First-principles data

Cs2ZnS2 in Ibam, biaxial ε_∥ = +3%, (001) plane; GGA-PBE; ΔE vs. the undeformed cell: 6.357 meV/atom; average in-plane stress (tensile positive): 0.896 GPa
ordered WSe1.5Te0.5, freestanding sheet, uniaxially strained in-plane by +0.75%, normal to a shortest lattice vector; Stillinger-Weber (force field); ΔE vs. the undeformed cell: 0.640 meV/atom; in-plane uniaxial stress (+ tensile, − compressive): 0.841 N/m
rubidium hexafluorosilicate in Fm-3m, uniaxially strained by +1% along [111], zero transverse strain; vdW-DF; ΔE vs. the undeformed cell: 0.112 meV/atom; tension-positive uniaxial stress: 0.231 GPa
WMoS3Se in P3m1, +1.6% biaxial strain in the (0001) plane, other dimensions held; PBE+D3(BJ); ΔE vs. the undeformed cell: 7.388 meV/atom; average in-plane stress (tensile positive): 4.188 GPa
MoSeTe, sheet, +0.75% uniaxial strain in its plane, at right angles to a shortest lattice vector; rSCAN; ΔE vs. the undeformed cell: 0.483 meV/atom; in-plane uniaxial stress (+ tensile, − compressive): 0.704 N/m
Hf2ZrTiO8 in C2/m, -0.75% biaxial strain in the (001) plane; PET-OMAD-S+D3(BJ) (machine-learned potential); ΔE vs. the undeformed cell: 1.267 meV/atom; average in-plane stress (tensile positive): -2.328 GPa
ordered In0.25Al0.75N in Cm, uniaxial [010] strain of -1.5%; r²SCAN; ΔE vs. the undeformed cell: 2.483 meV/atom; tension-positive uniaxial stress: -4.442 GPa
CdHgIn2Al2O8 in Pm, biaxial ε_∥ = -1.6%, (001) plane; PET-OMAD-S (machine-learned potential); ΔE vs. the undeformed cell: 4.575 meV/atom; average in-plane stress (tensile positive): -3.831 GPa
gallium dichloride in Pnna, +3% biaxial strain parallel to (001), zero out-of-plane strain; PET-OMat-S (machine-learned potential); ΔE vs. the undeformed cell: 1.129 meV/atom; average in-plane stress (tensile positive): 0.157 GPa
YCo3B2 in P6/mmm, biaxial ε_∥ = +3%, (0001) plane; PET-OMat-S (machine-learned potential); ΔE vs. the undeformed cell: 11.94 meV/atom; average in-plane stress (tensile positive): 6.177 GPa
cesium tin(IV) iodide double perovskite, biaxial ε_∥ = -3%, (001) plane; r²SCAN; ΔE vs. the undeformed cell: 4.783 meV/atom; average in-plane stress (tensile positive): -0.596 GPa
NaBa4Bi3O in I4/mcm, uniaxially strained by +3% along [001], zero transverse strain; MACE-MPA-0 (machine-learned potential); ΔE vs. the undeformed cell: 4.967 meV/atom; tension-positive uniaxial stress: 1.438 GPa
Si2AsP, sheet, +2% biaxial strain in its plane; SevenNet-l3i5 (machine-learned potential); ΔE vs. the undeformed cell: 5.918 meV/atom; mean in-plane 2D stress (positive = tensile): 1.437 N/m
cubic BaTiO3 in Pm-3m, +1.2% shear strain between [001] and [110]; rigid-ion Morse (force field); ΔE vs. the undeformed cell: 0.752 meV/atom; stress in shear: 1.566 GPa
HfTi2Se6, freestanding sheet, in-plane uniaxial ε = +2.4%, ⊥ shortest lattice translation, other dimensions kept constant; GGA-PBE; ΔE vs. the undeformed cell: 3.339 meV/atom; in-plane uniaxial stress (+ tensile, − compressive): 1.323 N/m
TiHf2O6 in C222, [100]–[010] shear strain: +1.2%; GGA-PBEsol; ΔE vs. the undeformed cell: 0.163 meV/atom; stress in shear: 0.201 GPa
Si2CN4 in Aea2, -2.4% biaxial strain in the (001) plane; PET-MAD-S 1.6 (machine-learned potential); ΔE vs. the undeformed cell: 15.43 meV/atom; average in-plane stress (tensile positive): -6.864 GPa
LuReNiAl in F-43m, biaxial ε_∥ = +3.6%, (001) plane; PET-MAD-S 1.6 (machine-learned potential); ΔE vs. the undeformed cell: 23.99 meV/atom; average in-plane stress (tensile positive): 6.778 GPa
rock salt lead telluride in Fm-3m, biaxial ε_∥ = +2%, (001) plane; LDA; ΔE vs. the undeformed cell: 10.51 meV/atom; average in-plane stress (tensile positive): 2.483 GPa
Mo5Ag in P2/m, -2% uniaxial strain along [001]; MACE-MPA-0 (machine-learned potential); ΔE vs. the undeformed cell: 4.014 meV/atom; tension-positive uniaxial stress: -3.994 GPa
PbGe5 in C2/m, uniaxial [100] strain of -1.5%; WC (remark: doubtful); ΔE vs. the undeformed cell: 1.493 meV/atom
NbMo3C2N2 in Pm, -2.4% biaxial strain in the (010) plane; PET-MAD-S 1.6 (machine-learned potential); ΔE vs. the undeformed cell: 25.35 meV/atom; average in-plane stress (tensile positive): -16.42 GPa
SnSiO4 in Cmmm, -3% biaxial strain in the (100) plane; GGA-PBEsol; ΔE vs. the undeformed cell: 32.94 meV/atom; average in-plane stress (tensile positive): -18.34 GPa
In5GaBi6 in P-4m2, biaxial ε_∥ = +0.75%, (100) plane; PET-OMAD-S (machine-learned potential); ΔE vs. the undeformed cell: 0.436 meV/atom; average in-plane stress (tensile positive): 0.274 GPa
TiSn2S3Se3 in P3m1, biaxial ε_∥ = +2.4%, (0001) plane; PET-OMat-S+D3(BJ) (machine-learned potential); ΔE vs. the undeformed cell: 11.22 meV/atom; average in-plane stress (tensile positive): 3.087 GPa
ordered SnS0.2Te0.8 in I4/mmm, uniaxial [001] strain of -1.5%; GGA-PBE; ΔE vs. the undeformed cell: 2.526 meV/atom; tension-positive uniaxial stress: -1.769 GPa
spinel ZnNi2O4, +3.6% biaxial strain parallel to (111), zero out-of-plane strain; GGA-PBE (remark: doubtful); ΔE vs. the undeformed cell: 29.11 meV/atom
MgCu2Se2 in P-4m2, uniaxial [100] strain of +0.5%; rSCAN; ΔE vs. the undeformed cell: 0.104 meV/atom; tension-positive uniaxial stress: 0.358 GPa
InAlSb2 in P-4m2, -0.75% biaxial strain in the (001) plane; GGA-PBE; ΔE vs. the undeformed cell: 0.760 meV/atom; average in-plane stress (tensile positive): -0.500 GPa
MnFeCo2Ni4 in Pmm2, +1% biaxial strain in the (010) plane, other dimensions held; PET-OMat-S (machine-learned potential); ΔE vs. the undeformed cell: 2.568 meV/atom; average in-plane stress (tensile positive): 3.635 GPa
ordered Mo0.375W0.625N in C2/m, uniaxial [001] strain of +1.2%; MACE-MPA-0 (machine-learned potential); ΔE vs. the undeformed cell: 3.846 meV/atom; tension-positive uniaxial stress: 10.29 GPa
beryllium chloride in P-3m1, uniaxial [1-100] strain of -1.6%; PBE+D3(BJ); ΔE vs. the undeformed cell: 1.299 meV/atom; tension-positive uniaxial stress: -1.548 GPa